- Ge3Si2Sn (P3m1), uniaxial strain ∥ [1-100]: -1%: GGA-PBEsol average volume per atom 23.5 Å³ per atom
- Cu3Zn2 (R-3m), +4.5% equibiaxial strain in (0001): PET-OMAD-S (machine-learned potential) average volume per atom 12.9 Å³ per atom
- Ag2H2OSe (Pm): GGA-PBEsol average volume per atom 14.6 Å³ per atom
- Ga3InN4 (P3m1): PET-OMat-S (machine-learned potential) average volume per atom 12.8 Å³ per atom